At the r²SCAN level, MgTi5N6 (C2/m) shows a ρ_calc of 5.07 g/cc, a signed distance to the hull of all other phases (positive above) of -8 meV atom⁻¹, a cohesive energy of 6.32 eV/atom and a density of states at the Fermi energy of 0.34 per eV per atom.

According to r²SCAN, RhTe3 (Im-3, #204) has a ρ_calc of 7.26 g/cc, a signed distance to the hull of all other phases (positive above) of 181 meV atom⁻¹, a cohesive energy of 3.24 eV/atom and a density of states at the Fermi energy of 0.53 per eV per atom.

At the r²SCAN level, Be2AsN3 (Imm2, #44) shows a ρ_calc of 4.36 g/cc, a signed distance to the hull of all other phases (positive above) of 6 meV atom⁻¹ and a cohesive energy of 4.82 eV/atom.

According to B3LYP, Ti7ScNaO16 (Pmm2, #25) has a ρ_calc of 2.97 g/cc and a signed distance to the hull of all other phases (positive above) of 75 meV atom⁻¹.